Silver diffusion via vacancies in AuAl2 [Fm-3m] (substituting for Al, as a complex with a vacant Al site) was studied in r2SCAN, where its Q_Bader(Ag), lowest-energy state equals -0.13 e, its Ag magnetic moment in the lowest-energy configuration equals 0 μ_B, its ΔV_rel (ground state) equals 0.6 Å3, its shortest Ag-Au distance in the lowest-energy state equals 2.74 angstrom and its shortest Ag-Al distance in the lowest-energy state equals 2.97 angstrom.